DFT results

- MoTeS/WTeS heterobilayer: r2SCAN+rVV10 with HSE06 band edges conduction band offset E$_{c}$(MoTeS) − E$_{c}$(WTeS) -0.338 eV
- HfSeS/W$_{0.75}$Mo$_{0.25}$Te$_{2}$ heterobilayer: r2SCAN+rVV10 with HSE06 band edges (remark: unreliable, as it has next to no gap) conduction band offset E$_{c}$(HfSeS) − E$_{c}$(W0.75Mo0.25Te2) -1.041 eV
- ZrSSe/MoSeS heterobilayer: r2SCAN+rVV10 with HSE06 band edges conduction band offset E$_{c}$(ZrSSe) − E$_{c}$(MoSeS) -0.591 eV
- HgI$_{2}$/W$_{0.25}$Mo$_{0.75}$S$_{2}$ heterobilayer: r2SCAN+rVV10 with HSE06 band edges conduction band offset E$_{c}$(HgI2) − E$_{c}$(W0.25Mo0.75S2) 0.200 eV
- HfNI on MoSeS: r2SCAN+rVV10 with HSE06 band edges conduction band offset E$_{c}$(HfNI) − E$_{c}$(MoSeS) 0.473 eV
- HfS$_{2}$/ZrS$_{3}$ heterobilayer: r2SCAN+rVV10 with HSE06 band edges conduction band offset E$_{c}$(HfS$_{2}$) − E$_{c}$(ZrS$_{3}$) -0.214 eV
- W$_{0.75}$Mo$_{0.25}$Se$_{2}$/SnSe$_{2}$ heterobilayer: r2SCAN+rVV10 with HSE06 band edges conduction band offset E$_{c}$(W0.75Mo0.25Se2) − E$_{c}$(SnSe2) 1.428 eV
- antimonene/WS$_{2}$ heterobilayer: r2SCAN+rVV10 with HSE06 band edges conduction band offset E$_{c}$(antimonene) − E$_{c}$(WS$_{2}$) 0.373 eV
- MoSe2 on SnSb2Te4: r2SCAN+rVV10 with HSE06 band edges conduction band offset E$_{c}$(MoSe$_{2}$) − E$_{c}$(SnSb$_{2}$Te$_{4}$) 0.608 eV
- ZrSSe on MoSi2N4: r2SCAN+rVV10 with HSE06 band edges conduction band offset E$_{c}$(ZrSSe) − E$_{c}$(MoSi$_{2}$N$_{4}$) -1.382 eV
- HfS$_{2}$/PdSe$_{2}$ heterobilayer: r2SCAN+rVV10 with HSE06 band edges conduction band offset E$_{c}$(HfS$_{2}$) − E$_{c}$(PdSe$_{2}$) -1.081 eV
- W$_{0.75}$Mo$_{0.25}$S$_{2}$/WSTe heterobilayer: r2SCAN+rVV10 with HSE06 band edges conduction band offset E$_{c}$(W0.75Mo0.25S2) − E$_{c}$(WSTe) -0.896 eV
- GaS/SnSb$_{2}$Te$_{4}$ heterobilayer: r2SCAN+rVV10 with HSE06 band edges conduction band offset E$_{c}$(GaS) − E$_{c}$(SnSb$_{2}$Te$_{4}$) 0.920 eV
- arsenene/Sb$_{2}$Te$_{3}$ heterobilayer: r2SCAN+rVV10 with HSE06 band edges conduction band offset E$_{c}$(arsenene) − E$_{c}$(Sb$_{2}$Te$_{3}$) 0.936 eV
- MoSeS/PtSTe heterobilayer: r2SCAN+rVV10 with HSE06 band edges conduction band offset E$_{c}$(MoSeS) − E$_{c}$(PtSTe) -0.473 eV
- MoTeS/GaS heterobilayer: r2SCAN+rVV10 with HSE06 band edges conduction band offset E$_{c}$(MoTeS) − E$_{c}$(GaS) -1.207 eV